formula; system; method; remark; result
a-SiO2 with a free-OH surface coverage of 1.4 groups/nm²; "etch step (*O)SiF3 + HF(g) + NH3(g) → *OH + NH3(g) + SiF4(g) (HF breaking the last Si-O back bond, with NH3 as the proton's relay; once the site has reacted with 2 HF), Si center with bond distances of 1.56, 1.57 and 1.58 Å to F and 1.59 Å to O before reaction, 1.59 Å bond cleaved, 1.45 nm² simulation cell"; r²SCAN+rVV10; "one patch of a glass that a learned potential made; one site of one small amorphous model; the saddle covers only a later part of the step; the surface is metastable, as it has a lower form"; "Si-F distance at the transition state (a bond that the reaction forms) 1.57 Å; N-H distance at the transition state (a bond that the reaction forms) 1.02 Å; O-H distance at the transition state (a bond that the reaction forms) 1.26 Å; scissile F–H bond length in the transition structure 3.16 Å; scissile N–H bond length in the transition structure 1.22 Å; scissile Si–O bond length in the transition structure 2.61 Å"
H/Si(110) at a coverage of one H on every top-layer Si atom; etch step (*Si)(*SiH)2Si• + XeF2(g) → (*Si)(*SiH)2SiF + XeF(g) (the dangling bond taking F from XeF2), computational cell spanning 1.25 nm² in the surface plane; r²SCAN+rVV10; -; "Si-F distance at the transition state (a bond that the reaction forms) 2.67 Å; scissile F–Xe bond length in the transition structure 2.09 Å"
H/Ge(111) at a coverage of one H on every top-layer Ge atom; etch step (*Ge)SiH2Cl + HF(g) → *GeH + SiH2ClF(g) (HF breaking the last Si-Ge back bond), computational cell spanning 1.25 nm² in the surface plane; r²SCAN+rVV10; -; "Si-F distance at the transition state (a bond that the reaction forms) 1.92 Å; Ge-H distance at the transition state (a bond that the reaction forms) 1.84 Å; scissile F–H bond length in the transition structure 1.19 Å; scissile Si–Ge bond length in the transition structure 2.66 Å; lower limit on the imaginary-mode frequency νi at the saddle point 953 cm⁻¹"